Simulation summary

Compound; Case; Theory; Remark; Result
the reaction MeCpH* → (MeCp)* + H* on Sc/Si-terminated ScSi(010) (axes c < a < b); MeCpH: 1-methylcyclopentadiene; r2SCAN+rVV10//rev-vdW-DF2; not checked against measurements; reaction energy at infinite separation of the adsorbed species -1.17 eV
amorphous SiOCN with 11% H (modelled as Si40O40N18C10H14); reaction Si-C + H2O → Si-OH + H-C of one molecule with one Si-C bond, at one 1.98 Å bond picked for a low transition state and for a low product, with the attacked Si bonded to 2 O, 1 N and 1 C, and the leaving C to 2 H and 2 Si at angles of 97°, 109° and 140° to the bond; r2SCAN+rVV10; "this method missed its lab check on reaction energies; the glass is a bond-switching model"; reaction energy relative to the gas-phase molecule and the pristine glass (negative = exothermic) -3.09 eV
reaction of adsorbed cyclo[CCH2CH2CHCHCHCH2CH] with adsorbed O to adsorbed cyclo[CCCH2CH2CHCHCHCH2] and OH on Rh(211); -; optB88-vdW//rev-vdW-DF2; not checked against measurements; reaction energy at infinite separation of the adsorbed species -0.64 eV
α-cristobalite SiO2(101) with 4.9 single silanols per nm²; "reaction O-GaEt2* → O-GaHEt* + CH2=CH2 (β-hydride elimination; following O-H* + GaEt3 → O-GaEt2* + C2H6; the grafted Ga is bonded to one O and one OH of the surface), 1.63 nm² cell"; r2SCAN+rVV10; not checked against measurements; "ΔE_rxn (separated products) 1.88 eV; E_rxn to the isolated products, best site sampled 1.43 eV; reaction energy ΔE before by-product desorption, products adsorbed 1.34 eV; ΔE_des of the gaseous product 0.54 eV"
surface reaction SiH2CH3_ads → SiHCH3_ads + H_ads on single-crystal Ru(0001); -; r2SCAN+rVV10//rev-vdW-DF2; "not checked against measurements; a bond is so stretched that an adsorbate may be little more than its pieces"; reaction energy at infinite separation of the adsorbed species -0.13 eV
*COOH → *CO2 + *H on NiSi2(111) (Si-terminated); -; r2SCAN+rVV10//rev-vdW-DF2; not checked against measurements; reaction energy at infinite separation of the adsorbed species -0.35 eV
the reaction CH3N(CH3)CH2CHNCH3* → CH3N(CH3)CH2CNCH3* + H* on Si-terminated CoSi2(111); -; optB88-vdW//rev-vdW-DF2; not checked against measurements; reaction energy at infinite separation of the adsorbed species -0.20 eV
the reaction NH3* + Cl* → NH2* + HCl* on Ir(111); -; rev-vdW-DF2; not checked against measurements; reaction energy at infinite separation of the adsorbed species 1.48 eV
a-HfO2 with an OH site density of 6.7 sites/nm²; "reaction [C6H5N]H* + Hf(NMe2)4 → [C6H5N]Hf(NMe2)3* + HNMe2 (Hf(NMe2)4 = tetrakis(dimethylamido)hafnium) at a full inhibitor layer of aniline (bound by aniline + OH* → C6H6N* + H2O; 4.2 per nm²), 1.19 nm² cell"; HSE06-D3(BJ)//r2SCAN+rVV10; "not checked against measurements; one patch of a glass that a learned potential made"; overall energy change of reaction from isolated reactants to isolated products 1.12 eV
amorphous Si3N4 with 4.3 NH2 and 4.3 NH per nm²; "reaction N-H* + MoO2Cl2 → N-MoO2Cl* + HCl at a full inhibitor layer of benzenethiol (bound by PhSH + NH2* → C6H5S* + NH3; 3.4 per nm²), less one molecule per cell,, 1.16 nm² cell"; r2SCAN+rVV10; "not checked against measurements; its edge-sharing tetrahedra may be unusually reactive; one patch of a glass that a learned potential made; other bonds change too; the slab has a lower form"; "ΔE, separated reactants → adsorbed products -0.61 eV; overall energy change of reaction from isolated reactants to isolated products 0.14 eV"
the reaction AlH(iPr-amd)* → Al(iPr-amd)* + H* on Al-terminated θ-CuAl2(001); iPr-amd: N,N'-diisopropylacetamidinate; r2SCAN+rVV10//rev-vdW-DF2; this method puts whole depositions too far uphill; reaction energy at infinite separation of the adsorbed species 0.22 eV
hydrogenated amorphous silicon carbon nitride (SiCN:H) with 39 at.% H (model composition Si36N22C28H54); reaction Si-H + HCl → Si-Cl + H2 of one molecule with one Si-H bond, mean over 3 typical bonds; r2SCAN+rVV10; "this method missed its lab check on reaction energies; the glass is a bond-switching model"; net reaction energy (zero at infinitely separated molecule and glass, byproduct evolved as free gas, exothermic negative) -0.99 eV
bare Cu(111); reaction Mo(MeCp)(CO)2(NO) → Mo(MeCp)(CO)2* + NO* (Mo(MeCp)(CO)2(NO) = dicarbonyl(methylcyclopentadienyl)(nitrosyl)molybdenum), 0.88 nm² cell; rev-vdW-DF2//r2SCAN+rVV10; "not checked against measurements; a structure isn't fully relaxed"; ΔE, separated reactants → adsorbed products -0.70 eV
surface reaction CH3N(CH2)CH3_ads → CH3N(CH2)CH2_ads + H_ads on single-crystal Mo(110); -; r2SCAN+rVV10//rev-vdW-DF2; not checked against measurements; reaction energy at infinite separation of the adsorbed species -0.59 eV
Pt(111) with a terrace Cl density of 5.6 per nm²; etch step *PtCl2 + *Cl → PtCl3(g) (the Pt is an adatom, and takes Cl from the terrace), 1.07 nm² cell; RPBE//r2SCAN+rVV10; "not checked against measurements; its electronic state is in doubt; the open-shell product is less sure"; "reaction energy including product desorption 1.45 eV; energy change on desorption of the gaseous product 1.80 eV; product desorption energy from the most stable adsorption geometry found 1.99 eV"
glassy Y2Si2O7; reaction Si-O + H2O → Si-OH + H-O of one molecule with one Si-O bond, at one 1.62 Å bond picked for a low transition state, with the attacked Si bonded to 4 O, and the leaving O to 1 Si and 2 Y at angles of 94° and 126° to the bond; r2SCAN on r2SCAN+rVV10 geometries; "the same calculation in r2SCAN+rVV10 missed its lab check on reaction energies; a learned potential made the glass; other bonds change too; the search is unsure in glasses with a metal; the attacked bond doesn't fully break"; reaction energy relative to the gas-phase molecule and the pristine glass (negative = exothermic) 0.37 eV